Within RPBE on r²SCAN+rVV10 geometries, an orthorhombic (Pca2_1) Hf₀.₅Zr₀.₅O₂(111) ferroelectric capacitor with Ru(0001) electrodes at zero bias (6 cation planes thick, ordered alloy, hcp Ru strained to fit the film, abrupt single-domain model, polarization counted from cubic fluorite, with La in place of all the outermost cations and 1/2 O removed for each outermost cation at its top interface, at the bottom electrode) (remark: the same calculation in r2SCAN+rVV10 missed its lab check; includes any change in the interface's bonding) is found to have a change in electron Schottky barrier height on polarization reversal (P away from minus toward the electrode) of -0.19 eV.
Within HSE06 on r²SCAN+rVV10 geometries, the polar Pca2₁ phase of ZrO₂ with 3.12 cat.% Mg and compensating vacancies on 1.56% of O sites ((111) thin film, in-plane biaxial strain -3%, one Zr₃₁MgO₆₃ quasirandom supercell, homogeneous ferroelectric switching along the polar/spacer layer-exchange path) (remark: not checked against measurements) is found to have a transition-state energy for polarization switching, relative to the initial polar state of 27.0 meV per formula unit.
An In atom (with a share of the trapped electrons; neighbours O at 2.11, 2.13 and 2.21 Å; nearest metal In at 2.93 Å; 2.74 Å from the defect) at interstitial H (charge -1; as a hydroxyl; nearest metals Ga at 2.5 Å, Ga at 2.6 Å, In at 2.7 Å, In at 2.7 Å and In at 2.8 Å) in amorphous multicomponent oxide with In, Ga and Zn cations in a mole ratio of 2:1:1 was studied in LAK on r²SCAN geometries (remark: such values missed their lab check, which had only other elements; a learned potential made the glass; metals trap two of the electrons, and in HSE06 such forms are almost never as stable as charge +1; includes a lasting rearrangement of the glass), where its C_Q (e²qQ/h) of ¹¹⁵In equals -291 MHz and its ηQ equals 0.70.
the Σ3 (111)[1-10] symmetric tilt grain boundary in CsCl-type IrAl was studied in r²SCAN + Landauer transport (remark: this method missed its lab check on pure metals' clean boundaries; may not be converged), where its RA product equals 9.51 fΩ m², its average probability of electron reflection equals 74.7 % and its Landauer conductance per unit area equals 0.07853 ×10¹⁵ S/m².